First-principles data

Calculations on Ba2As7I (space group No. 198) with r2SCAN meta-GGA yield a shear modulus of 9 GPa and a Young's modulus of 24 GPa.

Calculations on Ac2AsN (space group No. 11) with r2SCAN meta-GGA yield a calculated least direct gap of 0.58 eV.

Calculations on MnMo2C2 (space group No. 63) with r2SCAN meta-GGA yield a largest atomic moment of 2.52 μB, a magnetisation of 0.00 T, a size of the spin polarisation at Fermi level of 0.00 % and a lead of parallel spins over the best other order of -24 meV per magnetic atom.

With DFT (PBEsol), we obtain for Al2Hf7Y2Ca3Te5 (space group No. 139) a surface energy of the lowest termination of the easiest face of 0.34 J/m² and a work function of the lowest termination of the easiest face of 3.14 eV.

Calculations on Ti2HfNaN4 (space group No. 156) with r2SCAN meta-GGA yield a shear modulus of 52.2 GPa and a Young's modulus of 142 GPa.

With r2SCAN+rVV10, we obtain for CsNi25Sn5Te10 (space group P4/m) an elongation of the equilibrium shape of 1.

With r2SCAN meta-GGA, we obtain for strontium lutetium oxide (space group No. 62) a shear modulus of 78 GPa and a Young's modulus of 196 GPa.

Calculations on HoNaGe2Te4 (space group No. 11) with r2SCAN+rVV10 yield a density of 6.06 g/cm³ and an energy above competing phases of 64 meV/atom.

Calculations on Au3Cu4Pt13Ni7Co (space group No. 99) with r2SCAN meta-GGA yield a volume of 13.8 Å³ per atom.

Calculations on SnSi4 (space group I41/a) with HSE06 hybrid DFT yield a calculated band gap of 1.09 eV.

With r2SCAN meta-GGA, we obtain for ilmenite-type zinc metagermanate a bulk modulus of 195 GPa.

Calculations on a neutral O vacancy in CsNaMnAs2O6 (space group P21) with r2SCAN+U yield a change of the net moment by a vacancy of 0.00 μB.

Calculations on Zr3As2N2 (space group No. 164) with DFT (PBEsol) yield a volume of 15.2 Å³ per atom.

With r2SCAN meta-GGA, we obtain for boron at an interstitial site (B_i) in Pt9Rh3Y4 (space group No. 139) a binding energy of one added B atom of 2.13 eV, a volume that one added B atom takes up of 7.6 Å³ and a change of the cell's net moment with one B atom added of 0.00 μB.

Calculations on Cu7Ni3Ge2 (space group No. 164) with r2SCAN meta-GGA yield a magnetic moment of 0.00 μB per atom.

Calculations on Ti16O31 (space group No. 12) with r2SCAN meta-GGA yield a density of 3.75 g/cm³, an energy above competing phases of 30 meV/atom, a cohesive energy of 6.75 eV/atom and a states at Fermi level of 0.12 per eV per atom.

Calculations on ordered Ga0.2Al0.8N (space group No. 186) with r2SCAN+rVV10 yield a bulk modulus of 210 GPa.

Calculations on a (1 1 2)-oriented surface of ZnIrSr (space group No. 63) with r2SCAN meta-GGA yield a surface energy of 0.85 J/m².

Calculations on a (1 3 0)-oriented surface of Ir3Ni3B5 (space group No. 63) (slab: large) with r2SCAN meta-GGA yield an adsorption energy of H2O by r2SCAN of -0.64 eV, an adsorption energy of NH3 by r2SCAN of -0.82 eV and an adsorption energy of H2O less that of NH3 by r2SCAN of 0.18 eV.

With r2SCAN meta-GGA, we obtain for Re3TaN6 (space group No. 193) (face: (0 0 1), rich: N) a surface energy of the lowest termination of (001) at the N-rich limit of 0.70 J/m² and a work function of the lowest termination of (001) at the N-rich limit of 7.36 eV.

Calculations on Co3NbTa2Si3 (space group No. 44) with r2SCAN meta-GGA yield a bulk modulus of 215 GPa.

Calculations on Zr5Mg2O12 (space group No. 1) with r2SCAN meta-GGA yield a magnetic moment of 0.00 μB per atom.

Calculations on Ba3TiO6 (space group No. 140) with HSE06 hybrid DFT yield a calculated least direct gap of 4.63 eV and a calculated band gap with spin-orbit coupling of 4.53 eV.

Calculations on Hg9Sr3TeS11 (space group No. 5) with r2SCAN+rVV10 yield a density of 6.94 g/cm³, an energy above competing phases of 19 meV/atom and a cohesive energy of 2.82 eV/atom.